Q: What does DFT-r2SCAN give for Ag2 Au1 In1 [I4/mmm]?
A: The ε2^inter(0.5 eV) is 24, the ε2^inter(0.75 eV) is 58, the ε2^inter(1 eV) is 24, the ε2^inter(1.25 eV) is 17, the ε2^inter(1.5 eV) is 20 and the ε2^inter(2 eV) is 15.

Q: What does DFT-r2SCAN give for Fe1 Ti1 Zn1 [I4mm]?
A: The ε2^inter(0.5 eV) is 9.5, the ε2^inter(0.75 eV) is 27, the ε2^inter(1 eV) is 29, the ε2^inter(1.25 eV) is 25, the ε2^inter(1.5 eV) is 22 and the ε2^inter(2 eV) is 22.

Q: What does DFT-r2SCAN give for As3 Hf1 Y2 [I4/mmm]?
A: The ε2^inter(0.5 eV) is 5.2, the ε2^inter(0.75 eV) is 2.9, the ε2^inter(1 eV) is 3.9, the ε2^inter(1.25 eV) is 5.7, the ε2^inter(1.5 eV) is 7.1 and the ε2^inter(2 eV) is 7.9.

Task: estimate the r²SCAN+rVV10 result for SrGeBi [Cmcm].
Answer: ε2^inter(0.5 eV) 37, ε2^inter(0.75 eV) 50, ε2^inter(1 eV) 46, ε2^inter(1.25 eV) 27, ε2^inter(1.5 eV) 16 and ε2^inter(2 eV) 11

Task: estimate the DFT-r2SCAN result for Ga1 Ge2 La4 [I4̄2d].
Answer: ε2^inter(0.5 eV) 43, ε2^inter(0.75 eV) 36, ε2^inter(1 eV) 29, ε2^inter(1.25 eV) 24, ε2^inter(1.5 eV) 20 and ε2^inter(2 eV) 16

Q: What does DFT-r2SCAN give for H3 Li1 Rh1 [Pm3̄m]?
A: The ε2^inter(0.5 eV) is 3.5, the ε2^inter(0.75 eV) is 3.8, the ε2^inter(1 eV) is 4.3, the ε2^inter(1.25 eV) is 4.3, the ε2^inter(1.5 eV) is 4.0 and the ε2^inter(2 eV) is 4.3.

Task: estimate the DFT-r2SCAN result for F5 Pt1 Sr1 [C2/c].
Answer: ε2^inter(0.5 eV) 0.00, ε2^inter(0.75 eV) 0.00, ε2^inter(1 eV) 0.00, ε2^inter(1.25 eV) 0.02, ε2^inter(1.5 eV) 0.09 and ε2^inter(2 eV) 0.06

Q: What does DFT-r2SCAN give for YbPuRu2 [R-3m]?
A: The ε2^inter(3 eV) is 19 and the ε2^inter(5 eV) is 10.

Task: estimate the DFT-r2SCAN result for Au12 Ba1 Ga6 [R3̄m].
Answer: ε2^inter(3 eV) 7.5 and ε2^inter(5 eV) 4.9

Q: What does DFT-r2SCAN give for N1 Ni2 Ta4 [Fd3̄m]?
A: The ε2^inter(3 eV) is 17 and the ε2^inter(5 eV) is 13.

Q: What does DFT-r2SCAN give for Ge2 Pd3 Pt1 [Ibam]?
A: The ε2^inter(3 eV) is 15 and the ε2^inter(5 eV) is 6.8.

Task: estimate the DFT-r2SCAN result for Al8 La3 Sr1 [R3m].
Answer: ε2^inter(0.5 eV) 65, ε2^inter(0.75 eV) 69, ε2^inter(1 eV) 47, ε2^inter(1.25 eV) 38, ε2^inter(1.5 eV) 34 and ε2^inter(2 eV) 24